First-principles data

Cu$_2$Cr$_3$GeS$_8$(0001) surface (R$\bar{3}$m), terminated by Cu over 3 S by r²SCAN → work function 5.96 eV
Zn$_2$Sn$_2$AsP$_3$(110) surface (C2), terminated by a half-occupied layer of Zn over As by r²SCAN → work function 4.70 eV
Ta$_3$Cr$_3$C(100) surface (Fd$\bar{3}$m), terminated by 4 Ta over Ta by r²SCAN → work function 3.90 eV
CaYRh$_2$Zn(011) surface (Imm2), terminated by Rh over Ca by r²SCAN → work function 2.88 eV
Ir$_3$Si$_2$(0001) surface (P$\bar{3}$m1), terminated by a half-occupied layer of Ir over Si by r²SCAN → work function 5.23 eV
bilayer calcium ruthenate(010) surface (P2/c), terminated by 2 O over O by r²SCAN → work function 4.13 eV
CaSi$_3$(001) surface (I4/mmm), terminated by a half-occupied layer of Ca over Ca by r²SCAN → work function 2.32 eV
CaPd$_5$P$_2$(001) surface (Immm), terminated by CaPd over 2 Pd by r²SCAN → work function 2.86 eV